| Compound | Space group | Theory | Calculated smallest direct gap [eV] | Hole mass (harmonic mean over directions) [m_e] |
|---|---|---|---|---|
| BeRuSi | I4mm, tetragonal | HSE | 1.400 | 0.158 |